DFT results

trigonal Al2ScBa3O9 (P-3m1) / CHGNet 0.3.0 (machine-learned potential) / GH: 31.94 GPa / Young's modulus (Voigt–Reuss–Hill average): 87.63 GPa / single-crystal elastic constant C11: 170.7 GPa / single-crystal elastic constant C12: 93.13 GPa / single-crystal elastic constant C13: 76.10 GPa / single-crystal elastic constant C33: 192.4 GPa
rhombohedral SnNi6Ca2C (R-3m) / MACE-MPA-0 (machine-learned potential) / GH: 44.71 GPa / Young's modulus (Voigt–Reuss–Hill average): 115.8 GPa / single-crystal elastic constant C11: 144.8 GPa / single-crystal elastic constant C12: 60.52 GPa / single-crystal elastic constant C13: 71.80 GPa / single-crystal elastic constant C33: 150.8 GPa
orthorhombic TlRb2As (Amm2) / PBEsol / GH: 6.98 GPa / Young's modulus (Voigt–Reuss–Hill average): 18.19 GPa / VRH Poisson's ratio: 0.303 / longitudinal wave velocity of the polycrystalline aggregate: 2.266 km s⁻¹ / polycrystalline transverse sound velocity: 1.204 km s⁻¹
hexagonal Ni5Pt (P-62m) / EAM (force field) / GH: 71.34 GPa / Young's modulus (Voigt–Reuss–Hill average): 190.5 GPa / single-crystal elastic constant C11: 313.0 GPa / single-crystal elastic constant C12: 170.9 GPa / single-crystal elastic constant C13: 118.4 GPa / single-crystal elastic constant C33: 297.1 GPa
Li2C2N2SeS (Pm) / PET-MAD-S 1.6 (machine-learned potential) / GH: 5.32 GPa / Young's modulus (Voigt–Reuss–Hill average): 14.35 GPa / VRH Poisson's ratio: 0.348 / longitudinal wave velocity of the polycrystalline aggregate: 3.689 km s⁻¹ / polycrystalline transverse sound velocity: 1.781 km s⁻¹ / Debye temperature from elastic constants: 213.1 K
orthorhombic CuAgPdSe4 (Imma) / MACE-MPA-0 (machine-learned potential) (remark: doubtful: it relaxed to a cell whose proportions differ from the given one's by over 8%) / GH: 9.67 GPa / Young's modulus (Voigt–Reuss–Hill average): 27.65 GPa / VRH Poisson's ratio: 0.430 / longitudinal wave velocity of the polycrystalline aggregate: 3.493 km s⁻¹ / polycrystalline transverse sound velocity: 1.225 km s⁻¹ / Debye temperature from elastic constants: 148.3 K
cubic IrRuLu2 (Fm-3m) / HSE06 (remark: doubtful: differences from other cells or methods may come from unequal k-meshes, smearings or other settings) / GH: 81.61 GPa / Young's modulus (Voigt–Reuss–Hill average): 206.4 GPa / single-crystal elastic constant C11: 267.8 GPa / single-crystal elastic constant C12: 85.62 GPa / single-crystal elastic constant C44: 75.84 GPa
Fe3Co2Pd (P-3m1) / MACE-MPA-0 (machine-learned potential) / GH: 67.47 GPa / Young's modulus (Voigt–Reuss–Hill average): 181.0 GPa / single-crystal elastic constant C11: 317.7 GPa / single-crystal elastic constant C12: 142.4 GPa / single-crystal elastic constant C13: 112.2 GPa / single-crystal elastic constant C33: 342.6 GPa
tetragonal Ga4Au3PdY2 (P-4m2) / PET-OMat-S (machine-learned potential) / GH: 23.36 GPa / Young's modulus (Voigt–Reuss–Hill average): 64.73 GPa / single-crystal elastic constant C11: 108.0 GPa / single-crystal elastic constant C12: 80.47 GPa / single-crystal elastic constant C13: 87.54 GPa / single-crystal elastic constant C33: 132.1 GPa
cubic InY3N (Pm-3m), in the Y3TiN lattice / r2SCAN / GH: 68.72 GPa / Young's modulus (Voigt–Reuss–Hill average): 164.3 GPa / single-crystal elastic constant C11: 181.6 GPa / single-crystal elastic constant C12: 44.06 GPa / single-crystal elastic constant C44: 68.70 GPa / VRH Poisson's ratio: 0.195
trigonal Y2MgS3 (P-3m1) / PET-OMat-S (machine-learned potential) / GH: 41.74 GPa / Young's modulus (Voigt–Reuss–Hill average): 106.8 GPa / single-crystal elastic constant C11: 128.4 GPa / single-crystal elastic constant C12: 52.77 GPa / single-crystal elastic constant C13: 59.00 GPa / single-crystal elastic constant C33: 126.0 GPa
orthorhombic AlCuAu2Te4 (Aem2) / PET-OMat-S (machine-learned potential) / GH: 10.71 GPa / Young's modulus (Voigt–Reuss–Hill average): 30.08 GPa / maximum zone-centre phonon frequency ω_max of the modelled cell: 283.0 cm⁻¹ / relative energy E_rel (reference: I-42m ordering): 5.137 meV per atom / VRH Poisson's ratio: 0.404 / longitudinal wave velocity of the polycrystalline aggregate: 3.076 km s⁻¹
orthorhombic HgAg2GeTe4 (Pmn21) / MACE-MPA-0 (machine-learned potential) / GH: 10.72 GPa / Young's modulus (Voigt–Reuss–Hill average): 28.97 GPa / VRH Poisson's ratio: 0.352 / longitudinal wave velocity of the polycrystalline aggregate: 2.755 km s⁻¹ / polycrystalline transverse sound velocity: 1.317 km s⁻¹ / Debye temperature from elastic constants: 136.7 K
rhombohedral InCuGe2O6 (R3) / MACE-MPA-0 (machine-learned potential) / GH: 56.64 GPa / Young's modulus (Voigt–Reuss–Hill average): 149.0 GPa / single-crystal elastic constant C11: 285.5 GPa / single-crystal elastic constant C12: 129.0 GPa / single-crystal elastic constant C13: 71.94 GPa / single-crystal elastic constant C33: 162.8 GPa
rhombohedral ordered LaTe0.5S0.5 (R-3m) / PET-OMat-S (machine-learned potential) / GH: 28.20 GPa / Young's modulus (Voigt–Reuss–Hill average): 73.54 GPa / single-crystal elastic constant C11: 97.07 GPa / single-crystal elastic constant C12: 36.90 GPa / single-crystal elastic constant C13: 51.97 GPa / single-crystal elastic constant C33: 86.37 GPa
monoclinic Mn5Ge2 (C2/c) / PET-OMat-S (machine-learned potential) / GH: 48.55 GPa / Young's modulus (Voigt–Reuss–Hill average): 127.1 GPa / maximum zone-centre phonon frequency ω_max of the modelled cell: 274.4 cm⁻¹ / VRH Poisson's ratio: 0.309 / longitudinal wave velocity of the polycrystalline aggregate: 4.729 km s⁻¹ / polycrystalline transverse sound velocity: 2.487 km s⁻¹
tetragonal AuPdYb2Sb2 (P-4m2) / PBEsol / GH: 34.44 GPa / Young's modulus (Voigt–Reuss–Hill average): 90.37 GPa / single-crystal elastic constant C11: 127.5 GPa / single-crystal elastic constant C12: 53.30 GPa / single-crystal elastic constant C13: 60.15 GPa / single-crystal elastic constant C33: 119.5 GPa
tetragonal Sn3CuBa (I4mm) / SevenNet-l3i5 (machine-learned potential) / GH: 9.46 GPa / Young's modulus (Voigt–Reuss–Hill average): 26.44 GPa / single-crystal elastic constant C11: 51.02 GPa / single-crystal elastic constant C12: 36.73 GPa / single-crystal elastic constant C13: 37.36 GPa / single-crystal elastic constant C33: 63.02 GPa
monoclinic Tl2GeBr3Cl2I (Cm) / PET-OMat-S (machine-learned potential) / GH: 3.04 GPa / Young's modulus (Voigt–Reuss–Hill average): 8.15 GPa / VRH Poisson's ratio: 0.341 / longitudinal wave velocity of the polycrystalline aggregate: 1.581 km s⁻¹ / polycrystalline transverse sound velocity: 0.777 km s⁻¹ / Debye temperature from elastic constants: 80.43 K
monoclinic Ta2NiGe2 (C2/m) / SevenNet-l3i5 (machine-learned potential) / GH: 38.47 GPa / Young's modulus (Voigt–Reuss–Hill average): 108.0 GPa / VRH Poisson's ratio: 0.403 / longitudinal wave velocity of the polycrystalline aggregate: 4.407 km s⁻¹ / polycrystalline transverse sound velocity: 1.776 km s⁻¹ / Debye temperature from elastic constants: 240.6 K
Rh6Pt (C2/m) / PET-OMat-S (machine-learned potential) / GH: 135.5 GPa / Young's modulus (Voigt–Reuss–Hill average): 343.4 GPa / VRH Poisson's ratio: 0.267 / longitudinal wave velocity of the polycrystalline aggregate: 5.617 km s⁻¹ / polycrystalline transverse sound velocity: 3.165 km s⁻¹ / Debye temperature from elastic constants: 432.4 K
tetragonal In2CdGeAs4 (I-42m) / MACE-MPA-0 (machine-learned potential) / GH: 20.14 GPa / Young's modulus (Voigt–Reuss–Hill average): 53.53 GPa / single-crystal elastic constant C11: 71.14 GPa / single-crystal elastic constant C12: 45.55 GPa / single-crystal elastic constant C13: 43.89 GPa / single-crystal elastic constant C33: 62.55 GPa
orthorhombic In6PAs5 (C222) / PET-MAD-S 1.6 (machine-learned potential) / GH: 24.65 GPa / Young's modulus (Voigt–Reuss–Hill average): 64.59 GPa / VRH Poisson's ratio: 0.310 / Vickers hardness HV from an empirical formula: 3.722 GPa / longitudinal wave velocity of the polycrystalline aggregate: 4.067 km s⁻¹ / polycrystalline transverse sound velocity: 2.132 km s⁻¹
tetragonal LiPt5 (P4/mmm), in the Pt5Cu lattice / PET-OMat-S (machine-learned potential) / GH: 46.02 GPa / Young's modulus (Voigt–Reuss–Hill average): 122.1 GPa / single-crystal elastic constant C11: 275.0 GPa / single-crystal elastic constant C12: 77.20 GPa / single-crystal elastic constant C13: 103.3 GPa / single-crystal elastic constant C33: 99.48 GPa
hexagonal ordered Ta0.5Nb0.5Co2 (P-6m2) / MACE-MPA-0 (machine-learned potential) / GH: 67.52 GPa / Young's modulus (Voigt–Reuss–Hill average): 183.5 GPa / maximum zone-centre phonon frequency ω_max of the modelled cell: 305.4 cm⁻¹ / relative energy E_rel (reference: P63mc ordering): 1.750 meV per atom / VRH Poisson's ratio: 0.359 / longitudinal wave velocity of the polycrystalline aggregate: 5.280 km s⁻¹
AuZnAs (P63mc) / PET-OMat-S (machine-learned potential) / GH: 10.86 GPa / Young's modulus (Voigt–Reuss–Hill average): 30.91 GPa / single-crystal elastic constant C11: 112.8 GPa / single-crystal elastic constant C12: 104.7 GPa / single-crystal elastic constant C13: 40.12 GPa / single-crystal elastic constant C33: 66.68 GPa
orthorhombic Rh5Fe2Si (Pbam) / MACE-MPA-0 (machine-learned potential) / GH: 85.28 GPa / Young's modulus (Voigt–Reuss–Hill average): 226.9 GPa / VRH Poisson's ratio: 0.330 / longitudinal wave velocity of the polycrystalline aggregate: 5.806 km s⁻¹ / polycrystalline transverse sound velocity: 2.924 km s⁻¹ / Debye temperature from elastic constants: 408.8 K
tetragonal UAsS (P4/nmm) / MACE-MPA-0 (machine-learned potential) / GH: 64.46 GPa / Young's modulus (Voigt–Reuss–Hill average): 157.6 GPa / single-crystal elastic constant C11: 186.3 GPa / single-crystal elastic constant C12: 91.83 GPa / single-crystal elastic constant C13: 37.42 GPa / single-crystal elastic constant C33: 160.6 GPa
rhombohedral UKF6 (R-3) / HSE06 (remark: doubtful) / GH: 4.44 GPa / Young's modulus (Voigt–Reuss–Hill average): 11.57 GPa / single-crystal elastic constant C11: 24.39 GPa / single-crystal elastic constant C12: 13.62 GPa / single-crystal elastic constant C13: 3.36 GPa / single-crystal elastic constant C33: 10.77 GPa
tetragonal Al4Ru2PtCo (P4mm) / SevenNet-0 (machine-learned potential) / GH: 56.05 GPa / Young's modulus (Voigt–Reuss–Hill average): 153.6 GPa / single-crystal elastic constant C11: 259.9 GPa / single-crystal elastic constant C12: 177.8 GPa / single-crystal elastic constant C13: 159.9 GPa / single-crystal elastic constant C33: 260.4 GPa
cubic In4Co (Im-3m) / PET-OMat-S (machine-learned potential) / GH: 25.36 GPa / Young's modulus (Voigt–Reuss–Hill average): 66.75 GPa / single-crystal elastic constant C11: 109.8 GPa / single-crystal elastic constant C12: 35.82 GPa / single-crystal elastic constant C44: 19.61 GPa / VRH Poisson's ratio: 0.316
cubic PdRuP (F-43m) / PET-OMat-S (machine-learned potential) / GH: 80.03 GPa / Young's modulus (Voigt–Reuss–Hill average): 212.5 GPa / single-crystal elastic constant C11: 415.2 GPa / single-crystal elastic constant C12: 100.5 GPa / single-crystal elastic constant C44: 49.05 GPa / VRH Poisson's ratio: 0.328